DFT results

compound	symmetry	functional	r2SCAN BTE mean free path Λ_50 at 50% thermal conductivity accumulation at 300 K [nm]	κ_L (avg., isotopically pure, 300 K, r2SCAN-BTE) [W m-1 K-1]	fractional four-phonon contribution to the inverse lifetime of heat-carrying phonons at 300 K from Boltzmann transport theory at the r2SCAN level [%]
rhombohedral AlAsO3	R-3	r2SCAN+rVV10	166.3	38.32	1.9